compound & symmetry & system & theory & volume [Å³ per atom] \\
\hline
monoclinic Sc$_2$In$_2$AlN$_5$ & C2/m, #12 & -0.75% uniaxial deformation along [010] & CHGNet 0.3.0 (machine-learned potential) & 11.5 \\